Calculated properties

[r2SCAN meta-GGA] TiNbAl2 (Cmmm): B0 = 138 GPa
[r2SCAN meta-GGA] CdAs2 (I4122): optical dielectric constant calculated with r2SCAN = 12.44; vs experiment: electronic permittivity = 10 (high-frequency reflectivity)
[r2SCAN+U] triclinic WAs2O7 (P1): modulus of rigidity (G) = 39 GPa, E = 101 GPa
[r2SCAN+D4] Bi20Se3 (R-3m): cell volume per atom = 34 Å^3/atom
[r2SCAN meta-GGA] Mn3SnBi (R-3m): cell volume per atom = 20 Å^3/atom
[r2SCAN meta-GGA] hexagonal CoAl3(10-11) slab (P6_3/mmc), NM calculation: electron work function = 4.2 eV
[r2SCAN+rVV10] MnZn5Sn5SiSb3As9 (P1): cell volume per atom = 26 Å^3/atom
[r2SCAN meta-GGA] NdPaO4 (P4/mmm): modulus of rigidity (G) = 76 GPa, E = 198 GPa
[HSE06 hybrid DFT] cubic Mg3NF3 (Pm-3m): theoretical VBM–CBM gap = 5.4 eV
[r2SCAN meta-GGA] Ba10Ru2O13 (Cmmm): crystallographic density Dx = 6.27 g/cm3, cohesive energy Ec = 5.25 eV/atom, DOS at the Fermi level = 0.062 per eV per atom
[the study of a defect (r2SCAN, against HSE06's band edges, with one trapped carrier's self-interaction removed)] MgCdBe2S4 (P2221), P on S's site: ΔHf of the defect at EF = E_VBM + Eg/2 in its most favorable growth limit = 0.92 eV
[r2SCAN meta-GGA] trigonal Sr6PtTi5O18 (P-3): E_form = -3.2 eV/atom
[HSE06, as a correction to r2SCAN] CrNb4V2SiO20 (P2), (010) surface: HSE06 ionisation potential (IP) = 9.60 eV, depth of the HSE06 conduction band minimum below the vacuum level = 6.99 eV
[HSE06 hybrid DFT] NaAlSi2C3 (P42/mmc): theoretical VBM–CBM gap = 1.5 eV
[r2SCAN meta-GGA] tetragonal Ag3AsSe4 (I-42m): E_form = -0.1 eV/atom
[r2SCANh] trigonal Y7As3Se6 (P-31m): E_form = -2.1 eV/atom